Computed values

Cd2GeSiAs2P2 in C2, #5 by WC (remark: doubtful: it includes the strain energy of another functional's geometry) -> excess enthalpy over a mechanical mixture of I-4 Cd2GeSiP4 and I-4 Cd2GeSiAs4 6.271 meV per atom